{"formula": "AcO6OsRa2", "sg": "No. 225", "xc": "r2SCAN", "electric field gradient V_zz at Ra [×10²¹ V/m²]": 0.45, "(V_xx − V_yy)/V_zz at the Ra site": 0.00, "electric field gradient V_zz at Ac [×10²¹ V/m²]": -0.51, "(V_xx − V_yy)/V_zz at the Ac site": 0.00, "electric field gradient V_zz at Os [×10²¹ V/m²]": 0.00, "electric field gradient V_zz at O [×10²¹ V/m²]": 4.04}
{"formula": "Ge2In3PdSr3", "sg": "No. 189", "xc": "r2SCAN", "λ at the reflectance dip [nm]": 450, "reflectance R(λ_dip) [%]": 46}
{"formula": "PdRuTa2", "sg": "No. 123", "xc": "r2SCAN", "ρλ product along the least favorable axis [×10⁻¹⁶ Ω m²]": 25.3}
{"formula": "Ti3AlO", "sg": "Pm-3m", "xc": "r2SCAN", "local magnetic moment on Ti [Bohr magnetons]": 0.28}
{"formula": "B2Cl8Sr", "sg": "No. 15", "xc": "r2SCAN", "r²SCAN energy gap without spin-orbit interaction [eV]": 6.03}
{"formula": "Ra2GdAg5S6", "sg": "C2/m", "case": "155Gd Mössbauer spectrum", "xc": "r2SCAN", "Gd Mössbauer isomer shift with respect to a source in SmPd3 [mm/s]": 0.57, "gadolinium nuclear quadrupole coupling e²Qq [mm/s]": 2.70, "electric field gradient V_zz at Gd [×10²¹ V/m²]": 6.13, "(V_xx − V_yy)/V_zz at the Gd site": 0.48}
{"formula": "Br8Co2KPb", "sg": "No. 148", "xc": "r2SCAN+U+rVV10", "ΔH_f [eV per atom]": -0.8}
{"formula": "Ag2Au2Zn5", "sg": "No. 12", "xc": "r2SCAN", "ε″ (interband, 0.5 eV)": 123, "ε″ (interband, 0.75 eV)": 59, "ε″ (interband, 1 eV)": 38, "ε″ (interband, 1.25 eV)": 30, "ε″ (interband, 1.5 eV)": 25, "ε″ (interband, 2 eV)": 15}